Cd4Hg2S5Te (space group C222), Te_S^{0} (site 1 of 3), 24-atom host supercell, chemical potentials taken from the elemental phases
functional: r2SCAN
defect formation energy: 0.56 eV

K2PdF4(110) slab (space group C2/m), slab thickness = 15.0 Å
functional: HSE06
computed band gap: 4.16 eV

IrRh3(110) slab (space group Pmmm), slab thickness = 6.6 Å
functional: HSEsol+SOC
remark: doubtful: it includes the strain energy of another functional's geometry
surface energy per unit area: 2.59 J m⁻²

Ga3Al2As4Sb (space group Cm), V_Ga^{0} (site 2 of 3), 30-atom host supercell, chemical potentials taken from the elemental phases
functional: PET-OMat-S+D3(BJ) (machine-learned potential)
defect formation energy: 3.07 eV

IrRh2Pt(110) slab (space group P4/mmm), slab thickness = 9.6 Å
functional: HSE06
remark: doubtful: it includes the strain energy of another functional's geometry
surface energy per unit area: 2.75 J m⁻²

Ru3Co2Ni2 (space group Cm), (010) surface, 6.4 Å film
functional: HSE06
remark: doubtful: the run may have ended in a false, metastable or unconverged electronic or spin state
average DOS within approximately ±0.2 eV of the Fermi level: 0.337 states/eV per atom
spin polarization ratio near the Fermi energy: -8.60 %
max. atomic spin moment ms: 2.405 μ_B

Ta4AuC2As (space group P-6m2), (11-20) surface, 6.5 Å film
functional: r2SCAN
surface energy per unit area: 2.50 J m⁻²

CoNi2Cu3Al6 (space group Cmmm), Cd_Al (8-fold site), 8.33% Cd doping
functional: PBEsol
average DOS within approximately ±0.4 eV of the Fermi level: 0.340 states/eV per atom
spin polarization ratio near the Fermi energy: -0.85 %
total spin moment per cell: 0.211 μ_B
max. atomic spin moment ms: 0.115 μ_B